Computed values

r²SCAN+U+rVV10 predicts that K3CoCl5 (space group Pnma) has a ρ of 2.41 g/cc and a ΔE vs. competing phases of 5 meV/atom.
r²SCAN predicts that RhPdSb (space group P21/m) (no spin) has a ρ of 10.52 g/cc, a cohesive energy of 4.47 eV per atom and a total density of states (TDOS) at EF of 0.206 per eV per atom.
r²SCAN gives YHf2N3 (space group P-3m1, #164) a ρ of 10.87 g/cc, a ΔE vs. competing phases of 16 meV/atom, a cohesive energy of 7.14 eV per atom and a total density of states (TDOS) at EF of 0.25 per eV per atom.
r²SCAN gives Ag6Ga5 (space group Cm, #8) a ρ of 8.75 g/cc, a ΔE vs. competing phases of 56 meV/atom, a cohesive energy of 2.81 eV per atom and a total density of states (TDOS) at EF of 0.34 per eV per atom.
r²SCAN+U predicts that MgV4O8 (space group Imm2, #44) has a ρ of 4.06 g/cc and a ΔE vs. competing phases of 83 meV/atom.
r²SCAN+U gives Sr2Mn2O5 (space group Pbam, #55) a ρ of 5.35 g/cc and a ΔE vs. competing phases of -20 meV/atom.
r²SCAN+rVV10 predicts that InTeS (space group P2_1/c, #14) has a ρ of 5.41 g/cc, a ΔE vs. competing phases of 77 meV/atom and a cohesive energy of 3.22 eV per atom.
r²SCAN predicts that Sr2Ir5B4 (space group Fmmm, #69) has a ρ of 12.33 g/cc, a cohesive energy of 6.46 eV per atom and a total density of states (TDOS) at EF of 0.375 per eV per atom.